Simulation summary

Within r2SCAN+rVV10, a freestanding (111)-oriented cubic fluorite CeO2 (Fm-3m) film 5 cation layers thick (in-plane lattice relaxed, with areas as cut, bare) (remark: this method missed its lab check) is found to have a Δd_1,2/d_bulk (cation layers counted from the surface, average of both surfaces) of 1.2 % and a Δd_2,3/d_bulk (cation layers counted from the surface, average of both surfaces) of 1.9 %.